Relaxed structures from a DFT study of S on O's site in ZnO (P63mc)

They can include metastable forms, forms that only their symmetry keeps from distorting, and reference structures, such as a clean host or a free molecule. Many lattices were held, and may come from another functional. Learned potentials proposed many of the starting structures, and made any amorphous part.

A supercell with the defect (35 O, 1 S and 36 Zn atoms), relaxed in r2SCAN:
72
Lattice="1.6177 -8.4059 -5.2115 -1.6177 8.4059 -5.2115 9.7063 0 -5.2115" pbc="T T T"
O 8.057 -0.913 -13.656
Zn 9.703 -1.832 -13.127
Zn 8.082 0.956 -13.038
O 9.708 -1.82 -11.152
O 8.054 -4.687 -11.149
O 8.087 0.938 -11.064
O 6.481 -1.871 -11.029
O 4.842 0.913 -11.049
O 6.427 3.713 -10.983
O 8.084 6.599 -10.979
Zn 9.707 -3.729 -10.709
Zn 8.086 4.678 -10.496
Zn 6.492 -3.744 -10.419
Zn 1.658 -0.913 -10.417
Zn 4.853 -0.95 -10.413
Zn 8.108 -0.933 -10.431
Zn 6.464 1.828 -10.418
Zn 3.247 1.871 -10.406
Zn 4.82 4.7 -10.417
O 3.235 -3.719 -8.456
S 9.706 -3.734 -8.459
O 1.66 -0.951 -8.454
O 8.057 -0.849 -8.453
O 6.447 1.866 -8.454
O 4.852 4.707 -8.456
O 8.083 4.685 -8.492
O 8.03 -6.604 -8.443
O 6.397 -3.734 -8.446
O 4.854 -0.942 -8.441
O 0.05 1.791 -8.446
O 3.257 1.86 -8.435
O 1.693 4.64 -8.446
Zn 1.617 -4.666 -7.912
Zn 6.458 3.744 -7.91
Zn 6.423 -7.535 -7.81
Zn 4.805 -4.67 -7.799
Zn 3.253 -1.878 -7.788
Zn 6.489 -1.866 -7.837
Zn 1.668 0.889 -7.801
Zn 4.861 0.913 -7.801
Zn 8.063 0.996 -7.789
Zn 3.301 3.721 -7.804
Zn 1.594 6.506 -7.835
Zn 4.846 6.552 -7.791
Zn 7.875 -4.793 -7.727
Zn 9.702 -1.618 -7.725
Zn 0.205 3.601 -7.723
O 1.65 -4.692 -5.94
O 6.469 -1.857 -5.86
O 1.624 6.533 -5.859
O 3.246 -7.457 -5.831
O 4.848 -4.675 -5.831
O 3.228 -1.885 -5.816
O 1.633 0.925 -5.832
O 4.852 0.922 -5.831
O 8.082 0.968 -5.819
O 0.039 3.71 -5.768
O 3.253 3.728 -5.835
Zn 1.625 -6.519 -5.209
Zn 3.215 -3.759 -5.206
Zn 1.604 -0.947 -5.207
Zn 4.848 -0.943 -5.209
Zn 8.049 -0.898 -5.196
Zn 0.004 1.826 -5.2
Zn 3.242 1.865 -5.207
Zn 6.452 1.895 -5.205
Zn 1.655 4.682 -5.206
O 4.836 -0.971 -3.238
O 1.651 -0.863 -3.233
O -0.005 1.855 -3.234
O 3.245 1.886 -3.234
Zn 1.634 0.988 -2.588

A supercell with the defect (35 O, 1 S and 36 Zn atoms), relaxed in HSE06:
72
Lattice="1.6177 -8.4059 -5.2115 -1.6177 8.4059 -5.2115 9.7063 0 -5.2115" pbc="T T T"
O 8.06 -0.913 -13.657
Zn 9.702 -1.837 -13.123
Zn 8.085 0.955 -13.036
O 8.053 -4.688 -11.147
O 9.707 -1.82 -11.148
O 8.088 0.939 -11.061
O 6.48 -1.869 -11.032
O 4.842 0.914 -11.05
O 6.426 3.714 -10.984
O 8.084 6.597 -10.982
Zn 9.706 -3.731 -10.712
Zn 8.086 4.676 -10.497
Zn 6.492 -3.742 -10.421
Zn 1.654 -0.914 -10.416
Zn 4.853 -0.948 -10.414
Zn 8.105 -0.933 -10.431
Zn 6.463 1.83 -10.417
Zn 3.247 1.872 -10.409
Zn 4.82 4.699 -10.417
O 3.235 -3.721 -8.454
S 9.707 -3.735 -8.46
O 1.657 -0.951 -8.452
O 8.056 -0.853 -8.451
O 6.447 1.866 -8.452
O 4.852 4.705 -8.454
O 8.085 4.682 -8.49
O 8.034 -6.603 -8.444
O 6.4 -3.734 -8.446
O 4.853 -0.941 -8.44
O 0.05 1.793 -8.444
O 3.256 1.861 -8.435
O 1.692 4.643 -8.445
Zn 1.619 -4.668 -7.909
Zn 6.457 3.743 -7.909
Zn 6.426 -7.531 -7.813
Zn 4.807 -4.669 -7.801
Zn 3.252 -1.879 -7.794
Zn 6.486 -1.867 -7.834
Zn 1.667 0.888 -7.805
Zn 4.86 0.915 -7.801
Zn 8.063 0.994 -7.795
Zn 3.298 3.722 -7.804
Zn 1.594 6.509 -7.832
Zn 4.847 6.553 -7.796
Zn 7.875 -4.793 -7.726
Zn 9.701 -1.619 -7.728
Zn 0.207 3.602 -7.724
O 1.65 -4.692 -5.935
O 6.468 -1.856 -5.856
O 1.623 6.533 -5.854
O 3.246 -7.458 -5.83
O 4.847 -4.674 -5.832
O 3.228 -1.884 -5.82
O 1.633 0.926 -5.834
O 4.852 0.923 -5.829
O 8.083 0.966 -5.822
O 0.04 3.71 -5.769
O 3.252 3.729 -5.834
Zn 1.624 -6.52 -5.209
Zn 3.215 -3.756 -5.208
Zn 1.606 -0.946 -5.21
Zn 4.845 -0.942 -5.208
Zn 8.052 -0.899 -5.198
Zn 0.005 1.827 -5.2
Zn 3.241 1.866 -5.206
Zn 6.455 1.892 -5.208
Zn 1.654 4.682 -5.206
O 4.835 -0.969 -3.235
O 1.65 -0.864 -3.233
O -0.003 1.854 -3.233
O 3.244 1.885 -3.232
Zn 1.635 0.985 -2.588

A supercell with the defect (35 O, 1 S and 36 Zn atoms), relaxed in PBEsol:
72
Lattice="1.6177 -8.4059 -5.2115 -1.6177 8.4059 -5.2115 9.7063 0 -5.2115" pbc="T T T"
O 8.059 -0.913 -13.658
Zn 9.702 -1.838 -13.123
Zn 8.084 0.955 -13.036
O 8.055 -4.687 -11.146
O 9.708 -1.822 -11.148
O 8.088 0.939 -11.063
O 6.481 -1.869 -11.032
O 4.842 0.914 -11.05
O 6.427 3.714 -10.987
O 8.085 6.596 -10.984
Zn 9.706 -3.73 -10.699
Zn 8.086 4.677 -10.5
Zn 6.493 -3.742 -10.42
Zn 1.655 -0.914 -10.416
Zn 4.853 -0.949 -10.413
Zn 8.107 -0.932 -10.431
Zn 6.464 1.83 -10.417
Zn 3.247 1.871 -10.407
Zn 4.821 4.699 -10.417
O 3.234 -3.72 -8.455
S 9.707 -3.735 -8.455
O 1.657 -0.952 -8.454
O 8.055 -0.852 -8.454
O 6.447 1.866 -8.453
O 4.852 4.706 -8.455
O 8.083 4.683 -8.497
O 8.032 -6.605 -8.445
O 6.397 -3.733 -8.448
O 4.854 -0.941 -8.442
O 0.049 1.792 -8.447
O 3.256 1.86 -8.436
O 1.694 4.643 -8.447
Zn 1.616 -4.667 -7.907
Zn 6.459 3.744 -7.907
Zn 6.424 -7.533 -7.81
Zn 4.806 -4.671 -7.799
Zn 3.253 -1.878 -7.79
Zn 6.487 -1.866 -7.834
Zn 1.667 0.888 -7.803
Zn 4.86 0.914 -7.8
Zn 8.064 0.995 -7.791
Zn 3.3 3.72 -7.803
Zn 1.594 6.507 -7.832
Zn 4.847 6.553 -7.793
Zn 7.877 -4.792 -7.73
Zn 9.701 -1.621 -7.73
Zn 0.205 3.603 -7.726
O 1.649 -4.691 -5.935
O 6.469 -1.856 -5.859
O 1.624 6.533 -5.857
O 3.245 -7.458 -5.83
O 4.847 -4.675 -5.832
O 3.229 -1.883 -5.819
O 1.632 0.925 -5.834
O 4.852 0.923 -5.83
O 8.082 0.967 -5.821
O 0.04 3.711 -5.771
O 3.254 3.728 -5.835
Zn 1.624 -6.518 -5.208
Zn 3.215 -3.756 -5.206
Zn 1.605 -0.947 -5.209
Zn 4.848 -0.942 -5.208
Zn 8.052 -0.899 -5.197
Zn 0.005 1.828 -5.2
Zn 3.241 1.865 -5.206
Zn 6.454 1.894 -5.206
Zn 1.656 4.682 -5.206
O 4.835 -0.97 -3.238
O 1.651 -0.864 -3.235
O -0.004 1.855 -3.234
O 3.244 1.885 -3.234
Zn 1.633 0.986 -2.586

A supercell with the defect (35 O, 1 S and 36 Zn atoms), relaxed in RPBE:
72
Lattice="1.6177 -8.4059 -5.2115 -1.6177 8.4059 -5.2115 9.7063 0 -5.2115" pbc="T T T"
O 8.055 -0.909 -13.655
Zn 9.7 -1.836 -13.134
Zn 8.083 0.962 -13.039
O 8.056 -4.687 -11.153
O 9.708 -1.821 -11.155
O 8.087 0.939 -11.066
O 6.482 -1.869 -11.023
O 4.84 0.911 -11.049
O 6.426 3.713 -10.981
O 8.083 6.599 -10.98
Zn 9.706 -3.728 -10.7
Zn 8.086 4.678 -10.515
Zn 6.499 -3.743 -10.418
Zn 4.849 -0.951 -10.41
Zn 1.659 -0.913 -10.418
Zn 8.112 -0.933 -10.431
Zn 6.463 1.825 -10.419
Zn 3.248 1.872 -10.404
Zn 4.818 4.704 -10.418
O 3.235 -3.718 -8.456
S 9.707 -3.735 -8.457
O 1.662 -0.955 -8.454
O 8.057 -0.847 -8.456
O 6.444 1.866 -8.454
O 4.852 4.714 -8.455
O 8.082 4.686 -8.507
O 8.03 -6.605 -8.444
O 6.398 -3.733 -8.447
O 4.854 -0.944 -8.439
O 0.051 1.789 -8.447
O 3.258 1.859 -8.433
O 1.693 4.637 -8.446
Zn 6.46 3.747 -7.918
Zn 6.42 -7.539 -7.81
Zn 4.804 -4.67 -7.795
Zn 3.255 -1.88 -7.782
Zn 6.493 -1.867 -7.841
Zn 1.671 0.885 -7.801
Zn 4.861 0.911 -7.796
Zn 8.061 1 -7.785
Zn 3.306 3.719 -7.801
Zn 1.587 6.501 -7.838
Zn 4.846 6.558 -7.784
Zn 7.879 -4.791 -7.728
Zn 9.7 -1.623 -7.728
Zn 0.201 3.601 -7.722
O 1.647 -4.691 -5.943
O 6.47 -1.855 -5.865
O 1.623 6.532 -5.862
O 3.245 -7.456 -5.827
O 4.846 -4.674 -5.828
O 3.228 -1.886 -5.811
O 1.634 0.924 -5.832
O 4.854 0.921 -5.826
O 8.082 0.97 -5.816
O 0.04 3.71 -5.765
O 3.257 3.729 -5.833
Zn 1.624 -6.514 -5.208
Zn 3.209 -3.76 -5.204
Zn 1.602 -0.95 -5.207
Zn 4.85 -0.944 -5.207
Zn 8.047 -0.897 -5.196
Zn 0.005 1.823 -5.2
Zn 3.242 1.865 -5.206
Zn 6.453 1.9 -5.204
Zn 1.66 4.683 -5.208
O 4.832 -0.977 -3.236
O 1.651 -0.862 -3.234
O -0.005 1.852 -3.233
O 3.246 1.887 -3.234
Zn -0.006 3.741 -2.709
Zn 1.635 0.99 -2.583
